{"formula": "the reaction C2H2* + O* → CHC* + OH* on Ru(0001)", "xc": "r2SCAN+rVV10//rev-vdW-DF2", "remark": "not checked against measurements", "reaction energy with each species adsorbed separately [eV]": 0.65}